compound & system & method & remark & ΔE(triplet → singlet) [kJ/mol] \\
\hline
gaseous CuO(acac) & acac: acetylacetonate & PBE0-D3(BJ)//ωB97X-D3(BJ) & the singlet is spin-contaminated, so the true gap may be twice this & 19.9 \\
gaseous Re(C2H5)Cl4 & - & PW6B95-D3(BJ)//ωB97X-V & the singlet is spin-contaminated, so the true gap may be twice this; strong spin-orbit coupling is left out & 28.2 \\
gaseous Re(SiCl3)Cl4 & - & PBE0-D3(BJ)//ωB97X-D3(BJ) & the singlet is spin-contaminated, so the true gap may be twice this; strong spin-orbit coupling is left out & 29.0 \\